AlIn7As5Sb3 [Pm]; HISS; calculated widest gap in the density of states around E_F: 0.661 eV; calculated highest occupied to lowest unoccupied eigenvalue gap: 0.661 eV
Ga2Pt2FeMnTi2 [P-4m2], Ag on the Pt site (site 2 of 2), site fraction 1/8; DFT (PBEsol); substitution energy: 2.4 eV